DFT results

Compound & Symmetry & Case & Theory & Remark & Result \\
\hline
molybdenum monocarbide & No. 187 & vacancy-mediated migration of Li, substitutional on the Mo site, paired with V_Mo & r²SCAN & - & q_Bader(Li) at the transition state 0.86 e; m_Li at the TS 0 μB; saddle-point relaxation volume -0.1 Å3; shortest Li-C interatomic distance at the saddle point 2.24 Å; shortest Li-Mo interatomic distance at the saddle point 2.77 Å \\
an extra Li atom in amorphous TaC & - & relaxed from the largest voids, mean over sites & r²SCAN & a learned potential made the glass & net Bader charge on Li in the relaxed resting position 0.85 e; Li Bader volume at the local minimum 2.9 Å3; Li magnetic moment at the energy minimum 0 μB; nearest-neighbor distance of Li in the relaxed structure 2.05 Å \\